DFT results

compound	space group	case	theory	remark	substitution energy [eV]
Bi1 In1 Mg2	Pmmn	Cd_In center, 1 in every 8 substituted	r2SCAN+SOC	doubtful: it includes the strain energy of another functional's geometry	0.15